DFT results

oxygen-vacancy–fluorine complex near the interface of m-HfO2(001) grown on a-SiO2, m-HfO2 side of interface 2, defect-interface separation 0.5 Å; HISS (remark: one site in one model; a metastable level in HSE06; includes a wider rearrangement of the stack; the same calculation in HSE06 missed its lab check); transition level above valence band of monoclinic HfO2 (0/-1): 4.51 eV